{"formula": "B1 InN", "xc": "HSE", "theoretical band gap [eV]": 0.97, "experiment": "InN (phase not stated): band gap = 0.7 eV (298 K, low doping, approximate)"}